Compound, Case, Theory, Remark, Result
clean (-111) surface of monoclinic HfO2, "ordered monolayer of the phosphonic acid C12H11O3P (R-PO(OH)2 → RPO3H* + H*, R = biphenyl-4-yl, H* on a surface anion), 2-molecule cell, 4.58 molecules/nm²", BEEF-vdW on rev-vdW-DF2 geometries, "this kind of calculation missed its lab check; such changes were mostly too negative; a proton has passed between the heads, so the equation gives their average form", "change in work function after coating, taken as the vacuum-level step with band bending neglected -1.50 eV"
clean Cu(111), "ordered monolayer of the thiol C6H6S (R-SH → RS* + ½ H2, R = phenyl), 2-molecule cell, 4.55 molecules/nm²", BEEF-vdW on rev-vdW-DF2 geometries, this kind of calculation missed its lab check; without the metal adatoms that real thiolates bind; such changes were mostly too negative, work function difference (coated minus uncoated) -1.11 eV
pristine anatase TiO2(101), "ordered monolayer of the thiol C6H6S (R-SH → RS* + H*, R = phenyl, H* on a surface anion), 2-molecule cell, 3.45 molecules/nm²", BEEF-vdW on rev-vdW-DF2 geometries, this kind of calculation missed its lab check; such changes were mostly too negative, "change in work function after coating, taken as the vacuum-level step with band bending neglected -0.43 eV"
clean alpha-Al2O3 (0001), "ordered monolayer of the sulfonic acid C10H5F17O3S (R-SO3H → RSO3* + H*, R = 1H,1H,2H,2H-perfluorodecyl, H* on a surface anion), 2-molecule cell, 3.41 molecules/nm²", rev-vdW-DF2, this kind of calculation missed its lab check; such changes were mostly too negative, "change in work function after coating, taken as the vacuum-level step with band bending neglected 0.93 eV"
clean Mo(110), "ordered monolayer of the carboxylic acid C12H24O2 (R-COOH → RCOO* + ½ H2, R = undecyl), 1-molecule cell, 3.58 molecules/nm²", BEEF-vdW on rev-vdW-DF2 geometries, "this kind of calculation missed its lab check; such changes were mostly too negative; a carboxylate has bent over, and binds through its carbon too", work function difference (coated minus uncoated) -0.72 eV
clean Au(111), "ordered monolayer of the carboxylic acid C9H18O2 (R-COOH → RCOO* + ½ H2, R = octyl), 1-molecule cell, 4.58 molecules/nm²", optB88-vdW on rev-vdW-DF2 geometries, this kind of calculation missed its lab check; such changes were mostly too negative; noisy by about 0.05 eV; without the herringbone reconstruction, work function difference (coated minus uncoated) -0.84 eV
clean Ag(111), "ordered monolayer of the thiol C8H18S (R-SH → RS* + ½ H2, R = octyl), 1-molecule cell, 4.63 molecules/nm²", r²SCAN+rVV10 on rev-vdW-DF2 geometries, this kind of calculation missed its lab check; without the metal adatoms that real thiolates bind; such changes were mostly too negative, work function difference (coated minus uncoated) -0.48 eV
clean (-111) surface of monoclinic ZrO2, "ordered monolayer of the sulfonic acid C18H38O3S (R-SO3H → RSO3* + H*, R = octadecyl, H* on a surface anion), 1-molecule cell, 2.25 molecules/nm²", r²SCAN+rVV10 on rev-vdW-DF2 geometries, this kind of calculation missed its lab check; such changes were mostly too negative, "change in work function after coating, taken as the vacuum-level step with band bending neglected -1.03 eV"
clean W(110), "ordered monolayer of the sulfonic acid C12H26O3S (R-SO3H → RSO3* + ½ H2, R = dodecyl), 1-molecule cell, 4.72 molecules/nm²", BEEF-vdW on rev-vdW-DF2 geometries, this kind of calculation missed its lab check; such changes were mostly too negative, work function difference (coated minus uncoated) -3.34 eV
bare wurtzite ZnO(10-10), "ordered monolayer of the phosphonic acid C12H27O3P (R-PO(OH)2 → RPO3H* + H*, R = dodecyl, H* on a surface anion), 3.98 molecules per nm², 2 per cell", rev-vdW-DF2, "this kind of calculation missed its lab check; such changes were mostly too negative; a proton has passed between the heads, so the equation gives their average form", "change in work function after coating, taken as the vacuum-level step with band bending neglected -0.11 eV"
(101)-oriented α-cristobalite SiO2 with 4.9 × 10¹⁴ single ≡Si-OH groups per cm², "ordered monolayer of the silanetriol C11H27NO3Si (O-H* + R-Si(OH)3 → O-Si(OH)2R* + H2O, R = 11-aminoundecyl), 1-molecule cell, 2.45 molecules/nm²", rev-vdW-DF2, this kind of calculation missed its lab check; such changes were mostly too negative; the silanes aren't cross-linked, "change in work function after coating, taken as the vacuum-level step with band bending neglected 0.61 eV"
bare (100)-oriented TiN surface, "ordered monolayer of the carboxylic acid C3H6O2 (R-COOH → RCOO* + ½ H2, R = ethyl), 2-molecule cell, 3.2 molecules/nm²", optB88-vdW on rev-vdW-DF2 geometries, this kind of calculation missed its lab check; such changes were mostly too negative; noisy by about 0.05 eV, work function difference (coated minus uncoated) 0.08 eV